formula	symmetry	case	theory	remark	result
Ti5Al11	#99	uniaxial strain ∥ [110]: +3.6%, transverse dimensions constant	PBEsol	-	near-Fermi-level density of states (DOS, window half-width ≈ 0.4 eV) 0.498 states/eV per atom; E_strain 13.01 meV per atom; longitudinal stress in uniaxial tension (+) or compression (−) 7.293 GPa
Pb3Sn2Se5	#139	-	vdW-DF	doubtful: it includes the strain energy of another functional's geometry	ΔH_f -0.57 eV atom⁻¹
InAl5SbAs5	#156	2 GPa	PBEsol	-	computed VBM–CBM gap 0.56 eV
Fe4Al	I4/m	-	AM05	doubtful: it includes the strain energy of another functional's geometry	ΔH_f -0.09 eV atom⁻¹
AuGaSTe	#9	-	WC	doubtful	average electron effective mass 0.36 m_e
Sc5MnPd4	#123	alternating spin-up and spin-down (110) planes	MS0	-	net magnetic moment μ 0.00 μB/atom
SnF4	#15	1 GPa	r2SCAN+D3(BJ)	-	average electron effective mass 0.51 m_e
Be4ZnTe5	#119	-	GFN1-xTB (tight binding)	-	bulk modulus K 80 GPa
TaMnIr2	#123	120° spin spiral	BLYP	doubtful	energy difference ΔE with respect to the FM-initialised solution 37.05 meV per Mn atom
Sn2Ge2SeTe3	Pm	+1.6% uniaxial strain along [010]	r2SCAN+rVV10	-	E_strain 0.964 meV per atom; longitudinal stress in uniaxial tension (+) or compression (−) 0.679 GPa
NaPtO6I	#149	-	TPSSh	-	computed direct band gap 3.274 eV
Rh6Cu3AlIn2	#12	-	r²SCAN	-	V/N 14.1 Å^3/atom